Compound; Space group; Theory; Formation energy [eV per atom]
monoclinic Na₃Mn₂CrO₆; No. 12; r2SCAN+U+rVV10; -2.10